Simulation summary

## 5-layer WS₂ with AbA BaB AcA BaB AbA stacking, stacking sequence read from the bottom up, capital letters denote anions
optB86b-vdW results
remark: not checked against measurements
in-plane lattice constant held at the single-layer value: 3.168 Å
interlayer binding energy per van der Waals gap: 25.25 meV Å⁻²
electrostatic potential of the top vacuum region relative to the bottom one: 0.0 mV
P_2D (out of plane, positive upward): 0.000 pC/m

## 5-layer stack of BN in Ab Bc Ca Ab Bc stacking, stacking sequence read from the bottom up, capital letters denote anions
rev-vdW-DF2 results
remark: not checked against measurements
in-plane lattice constant held at the single-layer value: 2.509 Å
interlayer binding energy per van der Waals gap: 21.30 meV Å⁻²
electrostatic potential of the top vacuum region relative to the bottom one: 558.0 mV
P_2D (out of plane, positive upward): 4.941 pC/m

## a 4-layer stack of H-MoTe2 in AbA CaC BcB CbC stacking, sites lettered from the bottom, anions in capitals
r2SCAN+rVV10 results
in-plane lattice constant held at the single-layer value: 3.536 Å

## 3L MoS₂ (AbA/CaC/AcA), stacking sequence read from the bottom up, capital letters denote anions
r2SCAN+rVV10 results
in-plane lattice constant held at the single-layer value: 3.171 Å

## parallel-stacked 3-layer WSe₂ with an AbA BcB AbA sequence, stacking sequence read from the bottom up, capital letters denote anions
r2SCAN+rVV10 results
in-plane lattice constant held at the single-layer value: 3.303 Å
electrostatic potential of the top vacuum region relative to the bottom one: 0.0 mV
P_2D (out of plane, positive upward): 0.000 pC/m